bilayer of MoSiGeN4 (N-Ge-N-Mo-N-Si-N from the bottom) on MoSi2N4 in AbBcBbA BcCaCcB stacking, sites lettered from the bottom, anions in capitals, strained to a common lattice / HSE06 on r2SCAN+rVV10 geometries (remark: not checked against measurements) / valence band maximum at the Γ point with respect to the top-surface vacuum level: -5.053 eV / layer-projected weight of the valence band maximum (VBM) on layer 1 from the bottom: 99 % / layer-projected weight of the valence band maximum (VBM) on layer 2 from the bottom: 1 % / CBM energy at the K point referenced to the top-surface vacuum level: -3.625 eV / CBM weight on layer 1 from the bottom: 0.00 % / CBM weight on layer 2 from the bottom: 100 %
ML ZrS$_{2}$/ML In$_{2}$Te$_{3}$ vdW heterostructure (In$_{2}$Te$_{3}$ in the polar α-In$_{2}$Se$_{3}$ phase), 2×2 on √3×√3 cells, rotated by 30°, the polar layer strained to fit, the polar layer's dipole away from ZrS2, which lies on its sixfold side / rev-vdW-DF2 (remark: not checked against measurements) / valence band maximum with respect to the top-surface vacuum level: -5.712 eV / E$_{C}$ − E$_{vac}$,top: -5.531 eV
bilayer of MoSiGeN4 (N-Si-N-Mo-N-Ge-N from the bottom) in AbBcBbA CbBaBbC stacking, sites lettered from the bottom, anions in capitals / DFT (LDA) (remark: not checked against measurements) / valence band maximum with respect to the top-surface vacuum level: -5.904 eV / E$_{C}$ − E$_{vac}$,top: -5.057 eV
6-layer WS$_{2}$ polytype stacked AbA CaC BcB CaC AbA BcB (anion sites in capitals, lettered from the bottom), sites lettered from the bottom, anions in capitals / HSE06 on r2SCAN+rVV10 geometries (remark: not checked against measurements) / valence band maximum at the Γ point with respect to the top-surface vacuum level: -5.595 eV / layer-projected weight of the valence band maximum (VBM) on layer 1 from the bottom: 2 % / layer-projected weight of the valence band maximum (VBM) on layer 2 from the bottom: 9 % / layer-projected weight of the valence band maximum (VBM) on layer 3 from the bottom: 17 % / layer-projected weight of the valence band maximum (VBM) on layer 4 from the bottom: 30 % / layer-projected weight of the valence band maximum (VBM) on layer 5 from the bottom: 32 %